First-principles data

DFT (PBEsol) run on BaPt2Zn2 (I4/mmm) finished: compression modulus = 94 GPa
MACE-MPA-0 (machine-learned potential) run on Sr2AuAl7 (P-4m2) finished: compression modulus = 58 GPa
PET-MAD-S 1.6 (machine-learned potential) run on CaGaAlS4 (Cmcm) finished: compression modulus = 58 GPa
DFT (PBEsol) run on BaCa3Be2N4 (Amm2) finished: compression modulus = 77 GPa
PET-OMat-S (machine-learned potential) run on LiRuPdIn (F-43m) finished: compression modulus = 116 GPa
DFT (PBEsol) run on CdZn3STe3 (R3m) finished: compression modulus = 53 GPa
SevenNet-l3i5 (machine-learned potential) run on La3Zn2Al (P4/mmm) finished: compression modulus = 47 GPa
PET-MAD-S 1.6 (machine-learned potential) run on CaSn2 (P-3m1) finished: compression modulus = 43 GPa